| crystal | case | method | remark | result |
|---|---|---|---|---|
| amorphous mixed oxide of indium, gallium and zinc in the atomic proportions 5:1:6 | O atom (neighbours Zn at 1.88 Å (which has 4 O), Zn at 2.00 Å (5 O), In at 2.13 Å (7 O), Zn at 2.32 Å (5 O)), defect-free, quenched sample 1, 1 eV broadening, energy scale calibrated to ZnO's measured peak | r2SCAN with half a core hole | such values missed their lab check; a learned potential made the glass | onset of the O K-edge absorption (where the cross-section reaches 0.25 Mb) 531.50 eV; centroid of the O K-edge absorption (over 528 to 548 eV) 538.75 eV; peak energy of the O K-edge absorption (1st of 2 peaks) 534.9 eV; peak energy of the O K-edge absorption (2nd of 2 peaks) 539.2 eV |
| In-Zn-O in the amorphous phase (In:Zn at. ratio 1:1) | O atom (neighbours Zn at 1.92 Å (which has 4 O), In at 2.15 Å (6 O), In at 2.18 Å (6 O), In at 2.26 Å (6 O)), defect-free, quenched sample 4, 1 eV broadening, energy scale calibrated to ZnO's measured peak | r2SCAN with a full core hole | such values missed their lab check; a learned potential made the glass | onset of the O K-edge absorption (where the cross-section reaches 0.25 Mb) 531.95 eV; centroid of the O K-edge absorption (over 528 to 548 eV) 538.59 eV; peak energy of the O K-edge absorption (1st of 3 peaks) 534.2 eV; peak energy of the O K-edge absorption (2nd of 3 peaks) 538.5 eV; peak energy of the O K-edge absorption (3rd of 3 peaks) 544.0 eV |